Simulation summary

Task: estimate the r²SCAN result for a Zn atom (bonded to 5 O; 3.76 Å from the defect) at an O vacancy holding one H (charge -1; as H on metal; the missing O was bonded to 3 In and 1 Ga; nearest metals Ga at 2.0 Å, In at 2.2 Å, In at 2.3 Å, In at 2.7 Å and In at 3.0 Å) in amorphous InGaZnO4 of low density (5.53 g/cm³) (remark: such values missed their lab check; a learned potential made the glass; metals trap two of the electrons, and in HSE06 such forms are almost never as stable as charge +1; the sign means little, as η is near 1).
Answer: zinc-67 quadrupolar coupling C_Q -13.3 MHz and asymmetry parameter η of the electric field gradient tensor 0.94

Task: estimate the r2SCAN+rVV10 result for the reaction Si-O + H2O → Si-OH + H-O of one molecule with one Si-O bond in amorphous phase of La<sub>2</sub>Si<sub>2</sub>O<sub>7</sub> (attack at Si 4-fold coordinated by O, leaving O linked to 1 Si and 2 La at 100° and 145° to the reacting bond, one 1.62 Å bond chosen for low product energy) (remark: barely checked against measurements; a learned potential made the glass; other bonds change too; probably about 0.2 eV too low, to judge by coupled cluster on molecules; the search is unsure in glasses with a metal; includes the molecule's move from another atom, where it may react more easily; a higher saddle may lie on the way).
Answer: barrier to reaction from the molecule's energetically most favourable state beside the bond 1.18 eV

Task: estimate the r2SCAN+rVV10 result for ZrO<sub>2</sub>:Ge in the polar orthorhombic phase at 6.25% cation substitution, the dopants filling adjacent (010) cation planes in turn (Zr<sub>30</sub>Ge<sub>2</sub>O<sub>64</sub> cell at its equilibrium lattice parameters).
Answer: calculated density 5.983 g/cc and effective polar-mode frequency 281 1/cm

Q: What does B3LYP-D4/C-PCM give for the fourth transition state in the aqueous oxidation of the Si-P bond of SiH2(OH)-PH2 (a cluster model of phosphorus-doped silicon) by peracetic acid (3 further explicit waters, etchant at 1 mol/L, multistep oxidation; at this point: Si-O forms)?
A: The Si-P bond distance (bond to the leaving group) is 2.286 angstrom, the magnitude of the imaginary wavenumber is 40 1/cm, the d(Si–O) of the forming bond is 3.200 angstrom and the angle of the bond being formed to the leaving-group bond is 155 °.

Task: estimate the binary-encounter-Bethe (BEB) theory on Hartree-Fock orbitals with an ωB97M-V threshold result for gaseous NEtMe (name: ethylmethylaminyl radical) (remark: not checked against measurements).
Answer: Maxwell-averaged electron ionisation rate coefficient ⟨σv⟩ at T<sub>e</sub> = 2 eV 1.5e-16 m³/s, Maxwell-averaged electron ionisation rate coefficient ⟨σv⟩ at T<sub>e</sub> = 3 eV 1.4e-15 m³/s, Maxwell-averaged electron ionisation rate coefficient ⟨σv⟩ at T<sub>e</sub> = 5 eV 1e-14 m³/s and Maxwell-averaged electron ionisation rate coefficient ⟨σv⟩ at T<sub>e</sub> = 10 eV 6.1e-14 m³/s

Q: What does ωB97M-V//ωB97X-D3(BJ) give for gaseous CrO2 (name: chromium dioxide) (remark: not checked against measurements; the double hybrid and the other functionals disagree; spin-contaminated)?
A: The VIE is 10.30 eV.

Q: What does transition-state theory on rev-vdW-DF2//r2SCAN+rVV10 give for CF3COOH adsorbed on a-Si<sub>3</sub>N<sub>4</sub> with 4.3 NH<sub>2</sub>/nm² and 4.3 NH/nm² (at a gas pressure of 10 Pa, in a 1.16 nm² simulation cell) (remark: not checked against measurements; one patch of a glass that a learned potential made; the slab has a lower form)?
A: The log10 of the equilibrium fractional coverage by the intact molecule at 250 °C, ignoring reactions is -5.5.

Task: estimate the PBEsol + Boltzmann transport with a constant relaxation time result for LiRhIn<sub>2</sub> (Fm-3m, #225) (cell and coordinates from the r²SCAN meta-GGA) (remark: the same calculation in r2SCAN missed its lab check on Hall coefficients for a constant mean free path).
Answer: initial slope dρ_H/dB of the ordinary Hall resistivity at 295 K (negative if electron-like) 1.21 ×10⁻¹⁰ m³/C

Q: What does transition-state theory on ωB97M-V//r2SCAN+rVV10 give for the reaction MoO2Br2 → MoO2Br* + Br* on hydroxylated monoclinic ZrO2(-111), with 4.5 bridging OH per nm² (1.33 nm² cell, gas at 10 Pa) (remark: r2SCAN+rVV10 missed its lab check on sticking probabilities; an approximate top, which may be no true saddle; an unconfirmed saddle; includes a rearrangement of the surface; the adsorbed molecule has a nearly broken bond; the product can fall back, so it assumes a further step that takes 1 s; with estimated vibrations)?
A: The lg(r<sub>net</sub> / s⁻¹) per site, competing pathways excluded, T = 150 °C is -1.2, the lg(r<sub>net</sub> / s⁻¹) per site, competing pathways excluded, T = 250 °C is -1.1, the lg(r<sub>net</sub> / s⁻¹) per site, competing pathways excluded, T = 350 °C is -0.9 and the lg(r<sub>net</sub> / s⁻¹) per site, competing pathways excluded, T = 450 °C is -0.9.

Q: What does r2SCAN on r2SCAN+rVV10 geometries give for the reaction Si-O + NH3 → Si-NH2 + H-O of one molecule with one Si-O bond in phosphorus-doped oxide (PSG) with 1 P per 8 Si (Si<sub>32</sub>P<sub>4</sub>O<sub>74</sub> cell) (attack on Si bonded to 4 O, cleaving one typical 1.62 Å bond to O that bridges 2 Si at 131°) (remark: not checked against measurements; the glass is a bond-switching model)?
A: The initial-state energy (molecule next to the bond) referenced to the free gas and the bare glass is -0.03 eV.

Task: estimate the HSE result for an O vacancy in amorphous In-Ga oxide (In:Ga = 3:1) (mean over 6 sites with 4 In around the O site) (remark: a learned potential made the glass; probably too shallow; leaves out levels buried in the valence band; some of its traps are shallow in r2SCAN, and may ionise in a larger cell).
Answer: E<sub>KS</sub> − E<sub>CBM</sub> for the filled defect level, q = 0 -0.83 eV

Q: What does HSE06 on r2SCAN+rVV10 geometries give for layered hexagonal (held flat) GaN with Ca on 8.33% of the cation sites and Zr on 8.33% of the cation sites (stress-free, one quasi-random Ga40Ca4Zr4N48 cell) (remark: this method missed its lab check)?
A: The computed band gap E<sub>g</sub> (counting any defect levels) is 2.40 eV.

Q: What does ωB97M-V//r2SCAN+rVV10 with a CCSD(T) cluster correction give for the reaction OH* + CF3COOH → O2CCF3* + H2O on amorphous SiO<sub>2</sub> with 4.1 OH/nm² (surface cell area 1.45 nm²) (remark: not checked against measurements; one patch of a glass that a learned potential made; the slab has a lower form)?
A: The E(adsorbed products) − E(separated reactants) is -0.52 eV, the net reaction energy with reactants and products at infinite separation is 0.06 eV and the desorption energy E<sub>des</sub> of the gas-phase product is 0.58 eV.

Q: What does transition-state theory on rev-vdW-DF2//r2SCAN+rVV10 give for the reaction [C6H6N]* + MoO2Cl2 → Cl* + [C6H6N]MoO2Cl at a full inhibitor layer of aniline (bound by aniline + OH* → C6H6N* + H2O; 2.7 per nm²) on amorphous TiO2 with 4.1 OH per nm² (1.46 nm² cell, gas at 10 Pa) (remark: not checked against measurements; an unconfirmed saddle; one patch of a glass that a learned potential made; with estimated vibrations)?
A: The log10 of the first-order rate constant for reaction of the adsorbed species, in s⁻¹, at 400 °C is 6.5.

Q: What does optB88-vdW//rev-vdW-DF2 give for the reaction Mo(acac)* + H* → Mo* + Hacac* on Mo(110) (Hacac: acetylacetone (enol), acac: acetylacetonate) (remark: the same calculation in rev-vdW-DF2 missed its lab check; the barrier may be far too high, as the path may not begin at the reactant's lowest pose; only an estimate, as no saddle converged)?
A: The activation energy E<sub>a</sub> (reference: reactants adsorbed separately) is 1.39 eV.

Task: estimate the harmonic transition-state theory on RPBE//rev-vdW-DF2 result for conversion of the ring species cyclo[CH<sub>2</sub>CH<sub>2</sub>CH<sub>2</sub>CH<sub>2</sub>CH<sub>2</sub>CH<sub>2</sub>]* to cyclo[CH<sub>2</sub>CH<sub>2</sub>CH<sub>2</sub>CH<sub>2</sub>CH<sub>2</sub>CH]* with release of H* onto Rh(111).
Answer: log10 of the reverse reaction rate per site in s⁻¹ at unit coverages and 300 °C 9.3 and log10 of the reactive sticking coefficient at 300 °C -12.7

Q: What does ωB97M-V//ωB97X-D3(BJ) give for the SiCl<sub>2</sub>(OCH<sub>2</sub>CF<sub>3</sub>)⁻ + Cl dissociation channel of electron attachment to an isolated SiCl<sub>3</sub>(OCH<sub>2</sub>CF<sub>3</sub>) molecule (remark: not checked against measurements)?
A: The thermodynamic threshold energy at 0 K is 1.77 eV.

Task: estimate the DD-PBE0 on HSE06 geometries result for the germanium-vacancy pair (Ge<sub>Ga</sub>–V<sub>Ga</sub>) in wurtzite GaN (charge +1, spin 3/2, about C1 symmetry, nucleus: Ge with 4 N at 1.81 to 1.90 Å, part of the defect, 5.13 Å from the atom with the most spin) (remark: the ground state is unsure).
Answer: C<sub>Q</sub>(⁷³Ge) 30.6 MHz and integrated spin magnetization in the atom's Voronoi volume -0.001 electrons

Task: estimate the B2GP-PLYP-D3(BJ)//ωB97X-D3(BJ) result for the gas-phase dissociative ionization e⁻ + Ru(C6H6)(chd) → Ru(C6H6) + chd⁺ + 2 e⁻ (chd: 1,3-cyclohexadiene) (remark: not checked against measurements; the double hybrid and the other functionals disagree).
Answer: thermodynamic threshold energy at 0 K 12.03 eV

Task: estimate the HSE06 + Boltzmann transport with a constant mean free path result for Ti<sub>3</sub>AlN (Pm-3m, #221) (cell and coordinates from the r²SCAN meta-GGA) (remark: the same calculation in r2SCAN missed its lab check; the lattice has imaginary phonons at 295 K in one or more functionals).
Answer: 1/(e·abs(mean R<sub>H</sub>)) at 295 K 6.20 ×10²² cm⁻³ and μ<sub>H</sub>(295 K) per nm of mean free path 0.473 cm² V⁻¹ s⁻¹

Task: estimate the r2SCAN+rVV10//rev-vdW-DF2 result for the reaction Sc(acac)* → Sc(CH3C(O)CHC(CH2)O)* + H* on Al/Sc-terminated Al3Sc(111) (acac: acetylacetonate) (remark: this method puts whole depositions too far uphill).
Answer: ΔE of reaction with adsorbates at infinite separation -0.03 eV

Q: What does a mean-field microkinetic model on RPBE//rev-vdW-DF2 (worse than guessing on published processes) give for thermal ALD of Ru on Ru(0001) from Ru(chd)(CO)3, then O2, then H2 (doses: 10 Pa for 2 s then 100 Pa for 10 s then 100 Pa for 10 s, with 5 s purges, chd: 1,3-cyclohexadiene) (remark: this model missed its lab check; the model has no sink for the precursor's carbon, so any that stays limits growth; unlimited, CVD-like growth from an endless supply of gas)?
A: The net growth per cycle (GPC) of Ru at 200 °C is 150 atoms/nm², the net growth per cycle (GPC) of Ru at 300 °C is 2900 atoms/nm² and the net growth per cycle (GPC) of Ru at 400 °C is 16000 atoms/nm².

Task: estimate the transition-state theory on rev-vdW-DF2//r2SCAN+rVV10 result for the reaction [C2H3O2]* + MoO2Cl2 → Cl* + [C2H3O2]MoO2Cl* at a full inhibitor layer of acetic acid (bound by AcOH → C2H3O2* + ½ H2; 7.4 per nm²) on bare W(110) slab (at a gas pressure of 10 Pa, in a 1.48 nm² simulation cell) (remark: not checked against measurements; an unconfirmed saddle; the adsorbed precursor is ionized, so this holds only at about one per cell; the product can fall back, so it assumes a further step that takes 1 s; with estimated vibrations).
Answer: lg(r<sub>net</sub> / s⁻¹) per site, competing pathways excluded, T = 250 °C -22.3, lg(r<sub>net</sub> / s⁻¹) per site, competing pathways excluded, T = 400 °C -20.5 and lg(r<sub>net</sub> / s⁻¹) per site, competing pathways excluded, T = 550 °C -19.3

Q: What does r2SCAN on r2SCAN+rVV10 geometries give for a free-standing (100) film of 6 cation layers cut from antipolar orthorhombic (Pbca) HfO2 (indexed on a 10.0 × 5.2 × 5.0 Å cell, with 1 HF taken up on each face per 26 Å² cell) (remark: not checked against measurements)?
A: The surface formation energy (mean of both faces, relative to the crystal and free HF at 0 K) is 0.60 J/m², the relative energy (references: bulk monoclinic P21/c and free HF, 0 K) is 208.0 meV per cation, the parent-crystal ΔE vs. bulk monoclinic (P21/c) is 44.1 meV per cation and the integral adsorption energy per HF, starting from the uncovered film (negative for exothermic uptake) is -2.483 eV.